DFT results

At the r2SCAN+rVV10 level, TiO(SeO4) in P4/n shows a calculated band gap of 3.1 eV. According to the study of a defect (r2SCAN, against HSE06's band edges), the H_{i} defect in orthorhombic Al3As2P in Cmc21 has a defect's formation energy in mid-gap, under the growth that favours it of 1.84 eV. According to rev-vdW-DF2, monoclinic SnGeS2 in P2/m has a calculated band gap of 0.2 eV. According to DFT-r2SCAN, orthorhombic CaGa2O4 in Cmcm has a net moment of 0.0 μB per atom. At the r2SCAN+rVV10 level, orthorhombic Ba3As2 in Cmcm shows an energy of formation of -1.0 eV per atom. At the r2SCAN+rVV10 level, trigonal Ga2O3 in P-3m1 shows a net moment of 0.0 μB per atom. According to PBEsol, HfO2: monoclinic HfO2 with 2 Al and 2 H added, and 2 Hf and 1 O removed, in charge state +2, structure 1baeb8 has an energy from the start of 0.49 eV. At the HSE (33% exact exchange) defect energies in mass action level, GaP with 33% GaAs, doped with 10^17.5 cm⁻³ Be, grown at 1000 °C with anion share 0.5 shows a log10 of the holes per cm³ of 17.45, a log10 of the compensating charge per cm³ of 12.38, a log10 of the solubility per cm³ of 19.76 and a supersaturation of -1.10 eV. According to DFT-r2SCAN, monoclinic K2CdP2O7 in C2 has a net moment of 0.0 μB per atom. At the HSE06 defect energies with mass action level, MoS2 with 25% WS2, doped with 10^20.6 cm⁻³ Ta, grown at 1100 °C with anion share 0.6 and 10^−4 bar of hydrogen, annealed at 675 °C (remark: hydrogen from H2 or its compound with the anion, whichever gives it the lower chemical potential) shows a log10 of the holes per cm³ of 20.60, a log10 of the solubility per cm³ of 20.77 and a supersaturation of -0.128 eV. According to r2SCAN+rVV10, the (001) surface of CsPt5GaP2 in P4/mmm has a surface energy of 0.5 J/m². At the DFT-r2SCAN level, Np3Ge5Si2 in Cmmm shows a net moment of 0.0 μB per atom. According to r2SCAN+rVV10, the (0001) surface of BaInSiH in P3m1 (remark: may be polar) has a surface energy of 0.8 J/m². According to DFT-r2SCAN, cubic Pt2BeAl in Fm-3m has an energy of formation of -0.8 eV per atom. At the DFT-r2SCAN level, monoclinic Rh4GeSb2P in Pm shows a volume of 17 Å³ per atom. At the DFT-r2SCAN level, cubic ScRuGa3 in Pm-3m shows a net moment of 0.0 μB per atom.